First-principles data

Within PBEsol, tetragonal VGe2 (vanadium digermanide) in No. 139 is found to have a formation energy of -0.23 eV/atom.